formula; symmetry; case; functional; remark; strain-induced change in total energy [meV per atom]
MoIrO5; Amm2; (001) biaxial strain, ε = +0.8%; DFT-PBEsol; doubtful; 2.659